Simulation summary

With r²SCAN+rVV10//rev-vdW-DF2, we obtain for NH₂NH on Ru(101̄5) in the presence of preadsorbed Cp (1.8 × 10¹⁴ cm⁻²) (1.69 nm² cell) (remark: the same calculation in rev-vdW-DF2 missed its lab check on clean surfaces; the clean surface was searched harder than the layer; the clean surface's cell may differ in width) a ΔE_ads relative to the clean surface (positive = weaker adsorption) of 0.28 eV.